First-principles data

At the rev-vdW-DF2 level, As2CoAlO6 [Pmm2] shows an enthalpy of formation of -1.44 eV atom⁻¹.